{"formula": "gaseous SnFCl2", "case": "name: dichlorofluorotin", "xc": "binary-encounter-Bethe (BEB) theory on Hartree-Fock orbitals with an ωB97M-V threshold", "remark": "not checked against measurements", "electron energy at the peak of the ionization cross section [eV]": 75}
{"formula": "gaseous Me2S2", "case": "name: dimethyl disulfide", "xc": "binary-encounter-Bethe (BEB) theory on Hartree-Fock orbitals with an ωB97M-V threshold", "remark": "not checked against measurements", "electron energy at the peak of the ionization cross section [eV]": 66}
{"formula": "gaseous SiOF", "case": "name: fluorooxosilicon", "xc": "binary-encounter-Bethe (BEB) theory on Hartree-Fock orbitals with an ωB97M-V threshold", "remark": "not checked against measurements", "electron energy at the peak of the ionization cross section [eV]": 92}
{"formula": "gaseous C3F6", "case": "name: hexafluoropropene", "xc": "binary-encounter-Bethe (BEB) theory on Hartree-Fock orbitals with an ωB97M-V threshold", "remark": "not checked against measurements", "electron energy at the peak of the ionization cross section [eV]": 122}